Computed values

monoclinic (P21/c) HfO2 with uncompensated vacancies on 1.56% of the O sites, clamped to the polar phase's (111) plane at 0% biaxial strain, in its own lowest orientation, Hf32O63 cell by HSE06 on r2SCAN+rVV10 geometries (remark: not checked against measurements; the monoclinic phase is strongly distorted) → relative energy (polar Pca2_1 film = 0) 13.6 meV per formula unit